DFT results

Sr2OSe (No. 129) / hybrid DFT (HSE06) / density 4.505 g/cm³ / mean distance to the nearest neighbour 2.586 Å / lattice constant a 4.648 Å / lattice constant c 9.222 Å / mean distance from the Sr site to its first shell of neighbours 2.438 Å
Pd4CoNiIn6 (No. 139) / DFT (r2SCAN) / density 10.16 g/cm³ / mean distance to the nearest neighbour 2.775 Å / lattice constant a 4.533 Å / lattice constant c 19.61 Å / mean distance from the Co site to its 8 nearest neighbours 2.741 Å
LaIrGa2 (No. 63) / DFT (r2SCAN) / density 9.338 g/cm³ / mean distance to the nearest neighbour 2.696 Å / lattice constant a 4.340 Å / lattice constant b 18.10 Å / lattice constant c 4.260 Å / mean distance from the Ga site to its first shell of neighbours 2.530 Å
Rb3TeO3F3 (No. 146) / DFT (r2SCAN) / density 4.272 g/cm³ / mean distance to the nearest neighbour 2.197 Å / lattice constant a 6.508 Å / mean distance from the Rb site to its first shell of neighbours 3.064 Å
C2HgN2S2 (Cmce) / r2SCAN+D3(BJ) / density 3.948 g/cm³ / mean distance to the nearest neighbour 1.422 Å / lattice constant a 6.255 Å / lattice constant b 11.87 Å / lattice constant c 7.177 Å / mean distance from the S site to its first shell of neighbours 1.617 Å [observed: C2HgN2S2 (monoclinic, C2/m): density 3.71 g/cm³ (298 K)]
ordered In0.6Al0.4Sb0.4As0.6 (No. 44) / DFT (r2SCAN) / density 5.031 g/cm³ / mean distance to the nearest neighbour 2.624 Å / lattice constant a 4.318 Å / lattice constant b 4.336 Å / lattice constant c 30.55 Å / mean distance from the Sb site to its 4 nearest neighbours 2.749 Å
AlVCl4I2 (No. 12) / r2SCAN+rVV10 / density 3.405 g/cm³ / mean distance to the nearest neighbour 2.425 Å / lattice constant a 6.896 Å / lattice constant b 10.90 Å / lattice constant c 6.145 Å / β of the conventional cell 90.95 °
Rh3Te4 (No. 166) / r2SCAN+rVV10 / density 8.511 g/cm³ / mean distance to the nearest neighbour 2.614 Å / lattice constant a 3.933 Å / lattice constant c 35.79 Å / mean distance from the Rh site to its 6 nearest neighbours 2.607 Å